DFT results

Zr4CN [I41md], (100) surface; r²SCAN; surface energy per unit area 2.14 J/m2
Ba4P2S [I-42d], (321) surface; r2SCAN+rVV10; surface energy per unit area 0.71 J/m2
Li4MgZn3N4 [P-43m, No. 215], (111)-oriented surface; r²SCAN (remark: may be polar); surface energy per unit area 1.13 J/m2
TiW2Au [P42/mmc], (221) surface; r²SCAN; surface energy per unit area 2.65 J/m2
lithium metaantimonate [Pnna, No. 52], (101)-oriented surface; r2SCAN+rVV10; surface energy per unit area 1.56 J/m2
YScS3 [Fddd, No. 70], (013)-oriented surface; r²SCAN; surface energy per unit area 0.56 J/m2
ScTaGe [P-62m, No. 189], (21-30)-oriented surface; r²SCAN; surface energy per unit area 1.94 J/m2
Y2RhAs2 [P6_3/mmc, No. 194], (11-28)-oriented surface; r²SCAN; surface energy per unit area 1.10 J/m2
Fe2RhAl2 [I4/mmm], (105) surface; r²SCAN; surface energy per unit area 2.12 J/m2
Os2As2TeSe [P2_1, No. 4], (001)-oriented surface; r2SCAN+rVV10 (remark: may be polar); surface energy per unit area 1.55 J/m2
NaY2Al7C7 [R3m], (10-11) surface; r²SCAN (remark: may be polar); surface energy per unit area 1.74 J/m2
Ca4ScGaAl2O10 [P2_1/c, No. 14], (001)-oriented surface; GGA-PBEsol; surface energy per unit area 1.33 J/m2
Ta3Re2C [P4_132, No. 213], (310)-oriented surface; r²SCAN; surface energy per unit area 3.04 J/m2
Sn3Se [Pmm2, No. 25], (111)-oriented surface; r2SCAN+rVV10; surface energy per unit area 0.55 J/m2
PdAlF5 [C2/c, No. 15], (001)-oriented surface; r²SCAN (remark: may be polar); surface energy per unit area 0.84 J/m2
MnFe2Al2 [Cmmm, No. 65], (311)-oriented surface; r²SCAN; surface energy per unit area 1.86 J/m2
W2GaGeSi2 [Aem2, No. 39], (100)-oriented surface; r²SCAN; surface energy per unit area 1.79 J/m2
TaIrGe [F-43m, No. 216], (100)-oriented surface; r²SCAN (remark: may be polar); surface energy per unit area 2.83 J/m2
RbBa2AgHg2Se2S2F2 [C2/m], (150) surface; r²SCAN; surface energy per unit area 0.28 J/m2
K2Pb2O3 [I213], (110) surface; r²SCAN; surface energy per unit area 0.51 J/m2
PrNiSb [F-43m, No. 216], (100)-oriented surface, spin-restricted; r2SCAN+rVV10; surface energy per unit area 1.25 J/m2
Ba3Ir4Ge16 [I4/mmm], (110) surface; r2SCAN+rVV10; surface energy per unit area 0.98 J/m2
Y4PtS2 [Cmcm, No. 63], (021)-oriented surface; r²SCAN; surface energy per unit area 1.01 J/m2
RbScAl4CTeSe5 [Cm], (010) surface; r2SCAN+rVV10; surface energy per unit area 0.71 J/m2
CuScHf2N4 [P-3m1, No. 164], (0001)-oriented surface; r²SCAN (remark: may be polar); surface energy per unit area 2.31 J/m2
Sr2BeSb2 [I-42d, No. 122], (110)-oriented surface; r2SCAN+rVV10; surface energy per unit area 0.68 J/m2
ScAl3N4 [Cm, No. 8], (11-1)-oriented surface; r2SCAN+rVV10; surface energy per unit area 2.10 J/m2
NbTe2Se2 [C2/c, No. 15], (001)-oriented surface; r2SCAN+rVV10; surface energy per unit area 0.20 J/m2
Ag2BiBrF4 [C2/m, No. 12], (10-1)-oriented surface; r²SCAN; surface energy per unit area 0.34 J/m2
Pb3CdRu4O14 [Pmna, No. 53], (010)-oriented surface; r²SCAN; surface energy per unit area 1.05 J/m2
Ir3PdSi2 [P-4m2, No. 115], (211)-oriented surface; r²SCAN; surface energy per unit area 2.30 J/m2
Be2Zn3Al5As5Te5 [P222_1, No. 17], (510)-oriented surface; r²SCAN; surface energy per unit area 0.58 J/m2